First-principles data

Zn3SiO5 (P4/nmm, no. 129), +0.5% equibiaxial strain in (001); LDA; electron effective mass: 0.27 mₑ
AlSb (aluminum antimonide) (F-43m, no. 216); GGA-PBEsol; orientationally averaged effective hole mass (harmonic average): 0.177 mₑ [measured: hole mass = 0.39 m_e]